| formula | symmetry | method | density [g/cm³] | mean distance to the nearest neighbour [Å] | lattice constant a [Å] | lattice constant b [Å] | lattice constant c [Å] | mean distance from Si to its 7 nearest neighbours [Å] |
|---|---|---|---|---|---|---|---|---|
| Fe3Ga2SiGe3 | Cmcm | r²SCAN | 7.730 | 2.411 | 3.670 | 12.43 | 10.42 | 2.422 |